Simulation summary

When a tungsten-for-beryllium substitution (WBe) in alpha-beryllia is calculated with hybrid DFT (HSE06) (remark: spin-orbit coupling matters here, and is left out; less sure for a partly filled d or f shell; the host's gap may be too narrow), the (4+/3+) charge transition level above the VBM is 1.02 eV, the (4+/3+) charge transition level below the CBM is 8.55 eV, the (3+/2+) charge transition level above the VBM is 2.09 eV, the (3+/2+) charge transition level below the CBM is 7.48 eV, the (2+/1+) charge transition level above the VBM is 4.47 eV and the (2+/1+) charge transition level below the CBM is 5.09 eV. When interstitial Mo in amorphous CaMgSi₂O₆ (charge +3, Fermi level at mid-gap, mean over cells' lowest sites) is calculated with DD-PBE0 on r2SCAN geometries (remark: not checked against measurements; a learned potential made the glass), the dissolution energy with respect to a free Mo atom is -5.54 eV. We ran HSE06 on r2SCAN geometries on GaAlAs2 (P-4m2) with Se on 3.12% of the As sites (6.8×10²⁰ cm⁻³) (ordered alloy, periodic array of neutral dopants, at the undoped r2SCAN lattice, no spin-orbit coupling) (remark: not checked against measurements) and found that its doped-to-undoped band velocity ratio at the Fermi surface, corrected for supercell band folding is 1, its Fermi-surface spectral weight of the unfolded band is 95 %, its contribution of selenium orbitals to the band on the Fermi surface (FS) is 2.7 % and its projected weight of the undoped band on the atom to be replaced, at the Fermi surface is 1.1 %. We ran HISS on a Ga dangling bond (backed by three N) with Mg in place of the Ga near the interface of SiO2 on the polar faces of GaN (0.7 Å into the GaN from interface 1, the Ga face, (0001), of GaN against SiO2) (remark: one site in one model; a hybrid's energy for a metal is a doubtful reference; not checked against measurements) and found that its passivation reaction energy (negative if exothermic) exchanging atoms with hcp Mg and α-Ga (Fermi level at mid-gap of GaN) is -1.03 eV.